Simulation summary

interstitial O at the Σ17 (1 $\bar{5}$ 5)/($\bar{7}$ $\bar{1}$ 1) asymmetric grain boundary (61.9°) in fluorite CoSi$_{2}$, site ranked 2 of 77 from the most stable by a learned potential, 0.99 solute atoms per nm² | r2SCAN (remark: not checked against measurements; may depend on the cell's size) | segregation energy relative to the most stable site in bulk CoSi$_{2}$ (negative if bound) -1.11 eV